Calculated properties

compound & case & theory & Bader charge of the reacting O atom at the transition state [e] & Bader charge of the reacting Si atom at the transition state [e] & Bader charge of the reacting Cl atom at the transition state [e] \\
\hline
α-quartz SiO$_2$(0001) surface with a coverage of 9.7 F per nm² & etch step (*O)2SiF2 + Cl(g) → (*O)SiClF2 + *O• (Cl• breaking the Si-O back bond, from the Si side), lateral cell area of 1.44 nm² & r2SCAN+rVV10 & -1.05 & 3.33 & -0.69 \\